DFT results

According to RPBE, the indium aluminum antimonide InAlSb2 in No. 25 has a volume of 27.2 Å³/atom. At the PBEsol level, Cd2SSe in R-3m shows a volume of 20.9 Å³/atom. According to GFN1-xTB (tight binding), the zirconium platinum selenide ZrPtSe4 in No. 10 (at 2 GPa) (remark: doubtful: it relaxed to a cell whose proportions differ from the given one's by over 8%) has a volume of 20.7 Å³/atom. According to Stillinger-Weber (force field), CdZnSeS in No. 25 (-1% biaxial strain in the (001) plane) has a volume of 23.5 Å³/atom. At the rev-vdW-DF2 level, GaB3N2P2 in No. 187 shows a volume of 13.8 Å³/atom. At the r²SCAN level, Y5Pb3 in P63/mcm shows a volume of 29.4 Å³/atom. At the EAM (force field) level, the Fe-Co-Ni compound Fe4Co3Ni in No. 139 (+1.2% biaxial strain in the (100) plane) shows a volume of 11.6 Å³/atom. According to PET-OMAD-S (machine-learned potential), Sr2TiNbSe6 in P-3m1 has a volume of 24.0 Å³/atom. According to MACE-MPA-0 (machine-learned potential), SrCaSn2O6 in Fm-3m has a volume of 13.7 Å³/atom. According to PBEsol, the tantalum niobium carbide TaNbC in No. 156 (+0.75% biaxial strain in the (0001) plane) has a volume of 13.9 Å³/atom. According to PBEsol, the ruthenium germanide RuGe in No. 221 (+2.4% uniaxial strain along [001]) has a volume of 13.7 Å³/atom. At the PBEsol level, the W-Al compound WAl in No. 65 shows a volume of 15.1 Å³/atom.